Computed values

DFT (r2SCAN) run on monoclinic CsVTeO6 (C2) finished: electronic permittivity = 4.69, lowest optical vibration = 53 cm⁻¹, highest vibration at Γ, with the longitudinal shift = 962 cm⁻¹, largest principal Born charge of V = 9.26 e, largest principal refractive index = 2.25
DFT (r2SCAN) run on trigonal Li2SiF6 (P312) finished: electronic permittivity = 1.92, lowest optical vibration = 157 cm⁻¹, highest vibration at Γ, with the longitudinal shift = 846 cm⁻¹, polar coupling factor 1/ε∞ − 1/ε0 = 0.375